Within r²SCAN, Y2ZnSe (Cmcm) is found to have a mean Bader basin volume (Y) of 17.4 Å³, a mean Bader basin volume (Zn) of 28.9 Å³ and a mean Bader basin volume (Se) of 31.7 Å³.

Within r2SCAN+U+rVV10, CrNa₂Br₄ (C2/m, #12) is found to have a mean Bader basin volume (Na) of 9.3 Å³, a mean Bader basin volume (Cr) of 13.1 Å³ and a mean Bader basin volume (Br) of 39.4 Å³.

Within r²SCAN, Fe3In2S2 (R-3m) is found to have a mean Bader basin volume (Fe) of 12.4 Å³, a mean Bader basin volume (In) of 20.2 Å³ and a mean Bader basin volume (S) of 21.0 Å³.

Within r2SCAN+rVV10, Fr2RbSbBr6 (Fm-3m) is found to have a mean Bader basin volume (Fr) of 50.7 Å³, a mean Bader basin volume (Rb) of 25.5 Å³, a mean Bader basin volume (Sb) of 19.5 Å³ and a mean Bader basin volume (Br) of 44.7 Å³.